Simulation summary

With PBEsol, we obtain for BaNiF6 [R-3m] (+3% biaxial strain in the (0001) plane) an average in-plane stress (σ_xx + σ_yy)/2 (tensile > 0) of 2.419 GPa.